DFT results

Task: estimate the r2SCAN result for Mn₃Fe₂ (112̄3) in #166.
Answer: work function 3.7 eV

Q: What does r2SCAN give for NiRu₂Al₃ (100) in #65 (spin-paired calculation)?
A: The work function is 4.8 eV.

Task: estimate the r2SCAN result for sigma-Ta₁₁Al₄ (201).
Answer: work function 4.0 eV

Q: What does r2SCAN give for La₅Si₃ (001) in #12?
A: The work function is 2.4 eV.

Task: estimate the r2SCAN result for V₂Ru₃Be (103) in #123.
Answer: work function 4.8 eV

Task: estimate the r2SCAN result for the (103) surface of Tm3Mg2Al in P4/mmm.
Answer: work function 3.7 eV

Q: What does r2SCAN give for Ca₂RhZn₃ (112̄3) in #166?
A: The work function is 3.0 eV.

Q: What does r2SCAN give for Zr₂Cu₂Si₃ (110) in #129?
A: The work function is 4.2 eV.

Task: estimate the r2SCAN result for YHf₂N₃ (101̄3) in #164.
Answer: work function 2.5 eV

Task: estimate the LDA result for PbGe₇ (110) in #215.
Answer: work function 4.6 eV

Task: estimate the r2SCAN result for the (112) surface of ZrCoSi in Pnma.
Answer: work function 4.0 eV

Task: estimate the r2SCAN result for the (001) surface of AgAuTe in C2/m.
Answer: work function 5.0 eV